Simulation summary

compound	case	functional	remark	result
dimerized Si(100) (2×1) carrying 3.4 F atoms/nm² on former Cl sites of an adlayer of one Cl per dimer atom	recoil ejection of SiF from the surface, surface-normal impulse toward the vacuum on all of SiF, linked to the slab by 3 Si–Si bonds, its Si located 1.93 Å below the uppermost atom, 1.18 nm² cell at 0 K	r²SCAN	Bader's method divides the host's own bonds unreliably	net atomic charge from Bader analysis of the Si atom about to be kicked 0.83 e; mean Bader charge ⟨q_Si⟩ of its bonding partners before the recoil 0.26 e
a-InGaZnO4 (cooling rate 3 K/ps)	O atom (bonded to 2 Ga and 1 Zn; 3.21 Å from the defect) at interstitial H (charge -1; as H on metal; nearest metals Ga at 1.6 Å, Zn at 1.8 Å, Zn at 2.5 Å, Ga at 2.6 Å and Zn at 2.7 Å)	HSE06 on r2SCAN geometries	such values missed their lab check; a learned potential made the glass; usually not the lowest form at this charge	nuclear quadrupole coupling constant C_Q of ¹⁷O 5.84 MHz
NH2NH/Mo(111)	-	optB88-vdW//rev-vdW-DF2	the same calculation in rev-vdW-DF2 missed its lab check	reaction energy of formation from gaseous NH3 and gaseous H2 -0.19 eV
initially bare α-quartz SiO2(0001), closed by siloxane bridges, then modified (added HF: 0.7 per nm²)	recoil ejection of F from the surface, 8.162 eV primary knock-on atom F in the topmost position, 1 F–Si bond to the slab, directed along the normal toward vacuum, 1.44 nm² cell, 0 K, one simulation	r2SCAN molecular dynamics	-	local magnetic moment in the atomic spheres of the F at 6.22 fs 0.00 μ_B; local magnetic moment in the atomic spheres of the F at 13.91 fs 0.00 μ_B; local magnetic moment in the atomic spheres of the F at 22.9 fs 0.41 μ_B; local magnetic moment in the atomic spheres of the F at 34.9 fs 0.59 μ_B; local magnetic moment in the atomic spheres of the F at 51.4 fs 0.59 μ_B